Simulation summary

Compound; Case; Theory; Remark; Mean Ti 2p XPS binding-energy shift (initial-state approximation, referenced to the mean line position inside the electrode) [eV]; Minimum initial-state Ti 2p core-level shift relative to the mean line inside the electrode [eV]; Highest titanium 2p core-level binding-energy shift (initial state) from the average over the interior of the electrode [eV]
amorphous HfO2 between TiN(001) electrodes with 5.2 more O per nm²; model's 23 Ti atoms bonded to five N and one O in the electrode in a stack; PBEsol on r²SCAN geometries; "atoms' shifts narrowly missed their lab check; one small model of the interface; the stack has a lower, rebuilt form"; 0.51; 0.21; 0.70